Tl$_{2}$Ag$_{4}$La$_{2}$Y$_{2}$Te$_{9}$ (C2/m, monoclinic), temperature: 300
functional: Boltzmann equation in PET-MAD, on a structure that the potential relaxed and DFT didn't
wave-like tunneling fraction of κ$_{L}$ at 300 K from the Boltzmann transport equation with a machine learning potential: 35.52 %
relative weight of the four-phonon channel in the scattering of phonons that carry heat, from MLIP-based Boltzmann transport at 300 K: 16.6 %
phonon mean free path at 50% cumulative lattice thermal conductivity at 300 K (BTE, machine-learning potential): 4.6 nm
κ$_{L}$ along a at 300 K (MLIP, BTE): 0.31 W/(m K)
BTE-calculated LTC along the b axis at 300 K using a machine-learning force field (MLFF): 0.59 W/(m K)
κ$_{L}$ along c at 300 K (MLIP-BTE): 0.28 W/(m K)

ZnSi$_{2}$PN$_{5}$ (Cmc2$_{1}$, orthorhombic), temperature: 300, grain: 20
functional: r²SCAN
mean κ$_{lat}$ at 300 K with no phonon–isotope scattering (r2SCAN phonon BTE): 45.96 W/(m K)
four-phonon (4ph) share of scattering among the phonons responsible for heat transport at 300 K from the Peierls–Boltzmann equation in r2SCAN: 2.7 %
Λ$_{50}$ at 300 K (phonon BTE, r2SCAN): 205.1 nm

NaLa$_{2}$BiTeSe (P$\bar{3}$m1, trigonal), (0001)-oriented surface
functional: r²SCAN+rVV10
remark: may be polar
surface energy: 0.79 J/m²

lithium lutetium molybdenum oxide LiLuMo$_{2}$O$_{8}$ (I$\bar{4}$, tetragonal)
functional: HSE06
calculated smallest direct band-gap energy E$_{g}$,dir: 4.62 eV
density: 5.82 g cm⁻³
energy relative to competing phases: 72 meV/atom
measured: LiLuMo2O8 (scheelite-type, I41/a): band gap = 3.58 eV

rubidium lithium fluoride Rb$_{3}$LiF$_{4}$ (R$\bar{3}$c, rhombohedral)
functional: the Bethe-Salpeter equation for an X-ray absorption spectrum (on r²SCAN's bands)
BSE-calculated cross-section σ at the first peak of the lithium K-edge NEXAFS spectrum: 6.70 Mb

V2C (Pbcn)
functional: r²SCAN
calculated bandgap energy: 0.00 eV
measured: VC0.5 (alloy, orthorhombic, Pbcn): band gap = 0 eV (a metal, no gap)

Mn$_{4}$Fe$_{3}$Ga$_{2}$ intermetallic (P$\bar{1}$, triclinic)
functional: r²SCAN
shear modulus: 44 GPa
Young's modulus E: 116 GPa

BaYAlTiO$_{6}$ (Cm, monoclinic)
functional: r²SCAN
shear modulus: 104 GPa
Young's modulus E: 261 GPa

monoclinic CuO (C2/c), temperature: 300
functional: r²SCAN+U
remark: without scattering by spins
largest principal value of the r2SCAN+U BTE lattice thermal conductivity tensor at 300 K: 68.79 W/(m K)
orientation-averaged κ$_{ph}$ at 300 K with all elements monoisotopic (Boltzmann transport, r2SCAN with a Hubbard U correction): 49.74 W/(m K)
κ$_{L}$ along a at 300 K (BTE, r2SCAN+U): 68.06 W/(m K)
r2SCAN+U phonon thermal conductivity in the b direction at 300 K from the Boltzmann transport equation: 45.70 W/(m K)
κ$_{L}$ along c at 300 K (r2SCAN+U, phonon BTE): 32.23 W/(m K)
measured: thermal conductivity = 13.5 W/(m K) (298 K), thermal conductivity = 17.7 W/(m K) (ceramic, 310.9 K)

GeSi$_{2}$H$_{4}$ (P2$_{1}$/c, monoclinic)
functional: r²SCAN
V/N: 17.2 Å³/atom

cubic KBaNb2O6 (211) (Fm-3m)
functional: r²SCAN
surface energy: 1.22 J/m²

Ga$_{26}$O$_{3}$N$_{21}$ (Pm, monoclinic)
functional: r²SCAN
incompressibility: 168 GPa

GeBrCl$_{2}$ (P4/mmm, tetragonal)
functional: r²SCAN+rVV10
incompressibility: 40 GPa

potassium copper oxide K$_{2}$Cu$_{4}$O$_{3}$ (I$\bar{4}$m2, tetragonal)
functional: HSEsol
E$_{form}$: -0.82 eV per atom

tin telluride SnTe (Pnma, orthorhombic)
functional: HSE06
calculated smallest direct band-gap energy E$_{g}$,dir: 1.11 eV
calculated band gap with SOC: 0.62 eV
measured: SnTe (NaCl type, Fm-3m): band gap = 0.3 eV; SnTe (phase not stated): band gap = 0.3 eV (4 K, approximate)

orthorhombic TiTaIrPtGe2 (Pmc21, no. 26)
functional: Boltzmann equation in r²SCAN
remark: without scattering by electrons; metallic, and in good metals electrons carry most of the heat; the lattice part leaves out scattering by electrons, so may be too high
ratio of κ$_{L}$ in the most conductive direction to that in the least conductive at 300 K (Boltzmann transport, r²SCAN): 1.09
lowest directional κ$_{L}$ at 300 K (r2SCAN, phonon BTE): 4.91 W/(m K)
κ$_{l}$,avg at T = 300 K (r²SCAN): 5.1 W/(m K)

strontium lead selenide SrPbSe$_{2}$ (R$\bar{3}$m, rhombohedral)
functional: r²SCAN+rVV10
density: 6.30 g cm⁻³
energy relative to competing phases: 25 meV/atom
E$_{coh}$: 4.12 eV per atom

neodymium nitride NdN (Fm$\bar{3}$m, cubic)
functional: TASK
remark: 4f levels left out
calculated bandgap energy: 0.64 eV

Ni$_{8}$Cu intermetallic (I4/mmm, tetragonal)
functional: r²SCAN
V/N: 10.6 Å³/atom

arsenopyrite-type RhP$_{2}$
functional: r²SCAN
E$_{form}$: -0.74 eV per atom

YZnPO (R$\bar{3}$m, rhombohedral)
functional: HSE06
E$_{form}$: -2.01 eV per atom

LuZnPO (R$\bar{3}$m, rhombohedral)
functional: r²SCAN+rVV10
E$_{form}$: -2.06 eV per atom

Zr$_{3}$TaO$_{3}$NS$_{4}$ (P2$_{1}$, monoclinic)
functional: r²SCAN with the gap of HSE06, with independent particles
maximum principal index of refraction at λ = 532 nm: 2.97

TlPF6 (R-3m)
functional: r²SCAN+rVV10
magnetization M: 0.00 Bohr magnetons per atom